LDA gives a 2D sheet of In2BrI (Amm2) (3L) a hole effective mass (harmonic mean over directions) of 0.161 m0.